Simulation summary

HSE predicts that a neutral Cd interstitial in Cd4OF6 (P42/nmc) (44-atom cell, from the pure elements) (remark: doubtful: it includes the strain energy of another functional's geometry) has a defect formation energy of 2.92 eV. OFR2 predicts that a neutral W vacancy defect (site 1 of 3) in Mo6TaW5 (Immm, orthorhombic) (24-atom cell, from the pure elements) (remark: doubtful: it includes the strain energy of another functional's geometry) has a defect formation energy of 3.85 eV. GGA-PBEsol predicts that a neutral S vacancy (site 2 of 4) in Nb6InS8 (P3) (30-atom cell, from the pure elements) has a defect formation energy of 3.31 eV. PET-OMat-S (machine-learned potential) gives a neutral B vacancy defect in B2CaCo3 (P6/mmm, hexagonal) (36-atom cell, from the pure elements) a defect formation energy of 1.99 eV. r²SCAN predicts that a neutral H interstitial in Mg10LaPd2 (P-1) (26-atom cell, from the pure elements) has a defect formation energy of -0.26 eV. TM gives a neutral K vacancy in KMgAuSe2 (P2/c) (30-atom cell, from the pure elements) (remark: doubtful: it includes the strain energy of another functional's geometry) a defect formation energy of 3.29 eV. rMS-RPBEl gives a neutral Ga vacancy defect (14-fold site) in Ga8Pd4Y (C2/m, monoclinic) (26-atom cell, from the pure elements) (remark: doubtful: it includes the strain energy of another functional's geometry) a defect formation energy of 1.14 eV. r2SCAN+SOC gives neutral Cu on the Sn site in Ag2CuSn (P4/mmm, tetragonal) (32-atom cell, from the pure elements) (remark: doubtful) a defect formation energy of 0.13 eV. HSE predicts that a neutral N vacancy (next to 1 Y and 5 Zr) in YZr3N4 (Cmmm) (32-atom cell, from the pure elements) (remark: doubtful: it includes the strain energy of another functional's geometry) has a defect formation energy of 3.42 eV. GGA-PBEsol gives a neutral Sb vacancy defect in a sheet of InSbSe3 (20-atom cell, from the pure elements) a defect formation energy of 2.26 eV. GGA-PBEsol predicts that a neutral O vacancy (next to 1 In and 1 Ti) in Ba3Ti2InO9 (P-3m1) (30-atom cell, from the pure elements) has a defect formation energy of 0.22 eV. vdW-DF-cx predicts that a neutral H interstitial defect in Au11PtSr (P-1, triclinic) (26-atom cell, from the pure elements) (remark: doubtful: it includes the strain energy of another functional's geometry) has a defect formation energy of 0.33 eV. r2SCAN+rVV10 predicts that a neutral Al vacancy in InAlS2 (Pnma) (32-atom cell, from the pure elements) has a defect formation energy of 2.07 eV. r²SCAN gives a neutral H interstitial defect in lutetium(III) fluoride (Pm-3m, cubic) (32-atom cell, Lu-rich) a defect formation energy of 2.24 eV. SOGGA gives a neutral Hf vacancy defect (site 3 of 3) in C3Ga2Hf5 (P-1, triclinic) (30-atom cell, from the pure elements) (remark: doubtful: it includes the strain energy of another functional's geometry) a defect formation energy of 6.03 eV. r²SCAN gives a neutral He interstitial defect in aluminium monoxycarbide (I-42d, tetragonal) (32-atom cell, from the pure elements) a defect formation energy of 2.39 eV.